| Compound | Symmetry | measured | Method | Formation energy from the elements [eV/atom] |
|---|---|---|---|---|
| RuNiAl2 | P4/mmm, #123 | - | PET-OMat-S (machine-learned potential) | -0.69 |
| B2 LuIr | - | formation enthalpy = -171 kJ/mol (298 K, high temperature calorimetry) | PBEsol | -0.89 |